Computed values

| formula | case | theory | remark | formation energy of the +1 charge state [eV] | formation energy of the -1 charge state [eV] |
|---|---|---|---|---|---|
| H interstitial (H_i) near the interface, o-Hf$_{0.5}$Zr$_{0.5}$O$_{2}$(100) on a-SiO$_{2}$ | 1.8 Å into the amorphous SiO2 from interface 1, bonded to 1 O at charge +1, bonded to 1 Si at charge -1, Fermi level at the VBM of orthorhombic Hf0.5Zr0.5O2, against H2 molecules | HISS | one site in one model; its depth differs with its charge; not checked against measurements | -4.59 | 5.01 |